{"formula": "Sr5Nb4O15", "sg": "P-3c1, No. 165", "xc": "hybrid DFT (HSE06)", "formation energy [eV/atom]": -3.03}
{"formula": "Cu2HgSiSeS3", "sg": "Pmn21", "xc": "r2SCANh", "formation energy [eV/atom]": -0.50}